First-principles data

Within r²SCAN-D4//PBE0-D3(BJ), the gas-phase reaction Al(C2H5)2(EtCp) → Al(cyclo[C(CH2)CHCHCHCH])(C2H5)2 + CH3 (remark: not checked against measurements) is found to have an enthalpy of reaction at 298 K of 278.7 kJ/mol.
the reaction Al(N(CH3)2)* + H* → Al* + HN(CH3)2* on Al-terminated γ-TiAl(110) was studied in harmonic transition-state theory on optB88-vdW//rev-vdW-DF2 (remark: the same calculation in rev-vdW-DF2 missed its lab check on barriers), where its log10(k_f/s⁻¹) at 200 °C, per site at unit coverages equals -3.1, its log10(k_f/s⁻¹) at 300 °C, per site at unit coverages equals -0.1, its log10(k_f/s⁻¹) at 400 °C, per site at unit coverages equals 2.0 and its log10 of the backward rate constant in site⁻¹ s⁻¹ at 300 °C and unit coverages equals 7.7.
The APB on (112) in InSb (indium antimonide) (No. 216) (after in-plane rigid-body translation from the ideal structure, average of two inequivalent boundaries) was studied in LDA on r²SCAN geometries (remark: not checked against measurements; the two boundaries charge each other, so it depends on their spacing), where its fault energy per unit area equals 282 mJ/m².
Within r2SCAN, an O vacancy (charge +1; the missing O was bonded to 3 Ga; nearest metals Ga at 1.8 Å, Ga at 1.9 Å, Ga at 2.6 Å, Ga at 3.1 Å and Ga at 3.5 Å) in amorphous-phase Ga2O3 (remark: not checked against measurements; a learned potential made the glass; this form is never the stable one in HSE06) is found to have a standard deviation σ of the entire In, Ga and H hyperfine pattern in ESR of 105.9 mT, a standard deviation σ of the entire In, Ga and H hyperfine pattern in ESR after removing the nucleus with the largest contribution of 15.6 mT and a spin participation ratio (as a fraction of a cell of about 180 atoms) of 0.033.
Within r2SCAN, a Zn atom (bonded to 4 O at 1.96 to 2.02 Å) in In-Zn-O in the amorphous phase (In:Zn at. ratio 1:3) (undefected host, quenched structure no. 4) (remark: such values missed their lab check; a learned potential made the glass) is found to have a nuclear quadrupole coupling constant C_Q of ⁶⁷Zn of 11.7 MHz and an asymmetry η_Q of the quadrupole coupling tensor of 0.63.
P-4m2 Si3Ge with 7.5×10²⁰ Te atoms/cm³ occupying 2.08% of the Si positions (ordered alloy, periodic array of neutral dopants, site beside 2 Si and 2 Ge, at the undoped r2SCAN lattice, site symmetry mm2, no spin-orbit coupling) was studied in TASK on r²SCAN geometries (remark: the same calculation in HSE06 missed its lab check; another form is close in energy, and other methods may prefer it), where its theoretical doping-induced band gap change between the host-like band edges equals -0.015 eV.
Within r²SCAN ΔSCF on r²SCAN+rVV10 geometries, a surface Ti atom (bonded to 5 N, and to F of the adsorbate; 0.1 Å below the adsorbate-free surface's top heavy atom) beside reacted hexafluorobutadiene (split into C4F5 (on Ti) and F (on Ti)) on bare TiN(100) surface (areal coverage of 0.86 per square nanometer) (remark: its lab check passed, but had no case like this; its calibration, in a metal, may not carry over; other products may be lower) is found to have a Ti 2p3/2 core-electron binding energy (CEBE) from E_F on a scale anchored to one measured line of 454.94 eV.
Within rev-vdW-DF2, substitutional B at a site 2.1 Å below the Mo(110) surface (remark: this method missed its lab check on pure metals) is found to have a ΔE for host + BH3(g) → host with B in place of one Mo + 3/2 H2(g) + Mo(s) of 0.69 eV and a segregation energy E_seg with respect to the same type of site at a depth of 4.4 Å (negative if this site is favoured) of -0.09 eV.
Within transition-state theory on r²SCAN+rVV10, the reaction [C2H5O]* + HfCp2Me2 → Me* + [C2H5O]Hf(C5H5)2Me (HfCp2Me2 = bis(cyclopentadienyl)dimethylhafnium) at a full inhibitor layer of ethanol (bound by EtOH → C2H5O* + ½ H2; 6.7 per nm²) on W(110) (clean surface) (in-plane cell area 1.48 nm², pressure of the gas 10 Pa) (remark: not checked against measurements; a higher saddle may lie on the way; an inhibitor lifts off the surface, over an unknown barrier; from a constrained structure, not a true saddle; includes a rearrangement of the surface; the separated products may be too high; the top may be a constrained point on the way into the layer; with estimated vibrations) is found to have a log10 of the net rate per site in s⁻¹ at 150 °C, for this reaction in the absence of competing ones of -27.8, a log10 of the net rate per site in s⁻¹ at 250 °C, for this reaction in the absence of competing ones of -23.2 and a log10 of the net rate per site in s⁻¹ at 350 °C, for this reaction in the absence of competing ones of -20.1.
Within r²SCAN+rVV10, the reaction HfCp(NMe2)3 → Hf(C5H5)(NMe2)2* + NMe2* (HfCp(NMe2)3 = (cyclopentadienyl)tris(dimethylamido)hafnium) at a full inhibitor layer of 1,3-dimethylimidazol-2-ylidene (bound by IMe → C5H7N2* + ½ H2; 3.4 per nm²), less one molecule per cell, on Cu(111) (clean surface) (lateral cell area: 1.48 nm²) (remark: not checked against measurements; the inhibitors move aside, over an unknown barrier) is found to have a transition-state energy relative to the separated reactants of 1.93 eV, a surface reaction barrier starting from the adsorbed state of 2.92 eV, an inhibitor-induced shift in transition-state energy (inhibited minus uninhibited surface, each at its best site) of 2.71 eV and a final-state energy with products adsorbed, relative to reactants at infinite separation of 1.35 eV.
An O atom (bonded to 1 In, 1 Ga and 1 Zn; 2.71 Å from the defect) at an O vacancy holding two H (charge 0; as two H on metals; the missing O was bonded to 1 In, 1 Ga and 1 Zn; nearest metals Ga at 1.9 Å, Zn at 2.3 Å, In at 2.5 Å, Ga at 2.8 Å and Ga at 3.1 Å) in amorphous-phase InGaZnO4 was studied in HSE06 on r²SCAN geometries (remark: such values missed their lab check; a learned potential made the glass; includes a lasting rearrangement of the glass), where its ¹⁷O quadrupolar coupling constant C_Q equals 6.12 MHz.
Within ωB97M-V//r²SCAN+rVV10, the reaction BuSH → SBu* + H* (by S-H scission, opening one of the surface's Si-N bonds; BuSH = butanethiol) on amorphous Si3N4 film surface with NH2 and NH site densities of 4.3 and 4.3 nm⁻², respectively (lateral cell area: 1.16 nm²) (remark: r2SCAN+rVV10 missed its lab check on barriers; its edge-sharing tetrahedra may be unusually reactive; one patch of a glass that a learned potential made; the slab has a lower form) is found to have a surface reaction barrier starting from the adsorbed state of 0.77 eV and a transition-state energy relative to the separated reactants of 0.00 eV.
electron-impact ion-pair formation from gas-phase GaH3(NH3) producing GaH3⁻ and NH3⁺ was studied in CCSD(T)//ωB97X-D3(BJ) (remark: not checked against measurements), where its thermodynamic energy threshold E_thr at 0 K equals 10.67 eV.
gaseous PtBr (name: platinum monobromide) was studied in B2GP-PLYP-D3(BJ)//ωB97X-D3(BJ) (remark: not checked against measurements), where its adiabatic ionisation energy equals 9.32 eV.
Ca-substituted m-phase ZrO2 (P21/c) with a Ca cation fraction of 3.12% and a compensating O-vacancy fraction of 1.56% (epitaxial constraint: polar phase (001), biaxial strain -1%, orientation of lowest energy for this phase, 1 SQS, Zr31CaO63) was studied in r2SCAN (remark: not checked against measurements), where its shortest pseudocubic lattice parameter equals 5.025 Å, its intermediate pseudocubic lattice constant equals 5.235 Å and its longest pseudocubic lattice parameter equals 5.369 Å.
Cl trapped at a vacancy of Ru in RuAl (Pm-3m) was studied in PBEsol on rescaled r²SCAN geometries (remark: not checked against measurements), where its log₁₀ c_v for 50% Cl trapping at 100 °C (c_v in vacancies per host atom) equals -49.9, its log₁₀ c_v for 50% Cl trapping at 400 °C (c_v in vacancies per host atom) equals -28.5 and its log₁₀ c_v for 50% Cl trapping at 800 °C (c_v in vacancies per host atom) equals -18.6.